Calculated properties

diamond cubic Si (space group Fd-3m), Sn on Si's site next to interstitial Cu, charge 0, spin 1/2, about C2v symmetry, nucleus: Si with 3 Si at 2.34 to 2.37 Å, 1 Cu at 2.44 Å and 1 Sn at 2.59 Å, 2.44 Å from the atom with the most spin, mean of 2 alike / HSE (remark: probably depends on the cell's size; the isotropic part lacks core polarization) / Si-29 contact hyperfine constant -28.6 MHz / b(²⁹Si) (A∥ = a + 2b) 0.34 MHz
HfSiO4 (space group I41/amd), Sb on Hf's site, charge 0, spin 1/2, about D2d symmetry, nucleus: Si with 4 O at 1.62 to 1.63 Å, 3.63 Å from the atom with the most spin, mean of 4 alike / HSE (remark: this charge is never the stable one; the isotropic part lacks core polarization) / Si-29 contact hyperfine constant -13.6 MHz / b(²⁹Si) (A∥ = a + 2b) -1.63 MHz